We ran r2SCAN on r2SCAN+rVV10 geometries on a surface Zn atom (bonded to 3 O, and to Cl of the adsorbate; 2.7 Å below the adsorbate-free surface's top heavy atom) beside intact adsorbed BCl3 on clean surface of InGaZnO$_{4}$ in the amorphous phase (at a coverage of 0.86/nm²) (remark: one small patch, and a learned potential made the glass; partly dissociated, with a bond stretched by over 18%; at best metastable, as a reacted form is lower) and found that its net Bader charge of the zinc atom in the ground state is 1.30 e and its net Bader charge of the core-ionized zinc atom, core-hole charge included is 1.87 e.

When $\mathrm{S_{O}}$–$\mathrm{H_{i}}$ in zinc monoxide (net charge +1 e) is calculated with DFT (r2SCAN), the ⟨q$_{Bader}$⟩ over 2 Zn atoms at 3.5 Å from the defect centre is 1.28 e, the ⟨q$_{Bader}$⟩ over 2 O atoms at 3.7 Å from the defect centre is -1.28 e and the Zn Bader charge (one atom, 4.2 Å from the defect center) is 1.26 e.

When Zn migration by the vacancy mechanism in NiSi (Pnma) (on Si's site, paired with a vacancy of Si, axes b < a < c) is calculated with DFT (r2SCAN), the QTAIM (Bader) net atomic charge of Zn at the saddle point is 0.32 e, the m_Zn at the TS is 0.0 μ_B, the relaxation volume ΔV$_{rel}$ at the transition state is 0.4 Å^3, the minimum Zn-Ni distance at the transition state is 2.35 angstrom and the minimum Zn-Si distance at the transition state is 2.51 angstrom.

When one Zn adatom on free-standing monolayer 1H-MoS$_{2}$ with three vacant S columns around one ring (adsorbed state, relaxed) is calculated with r2SCAN+rVV10, the net Bader charge of Zn is 0.13 e, the Hirshfeld magnetic moment of Zn is 0.00 μ_B, the net spin moment is 0 μ_B and the r$_{min}$(Zn–Mo) is 2.56 angstrom.